Computed values

CaH2 (calcium hydride) (Fm-3m, cubic) by SevenNet-l3i5 (machine-learned potential) -> energy relative to the P63/mmc structure -83.43 meV/atom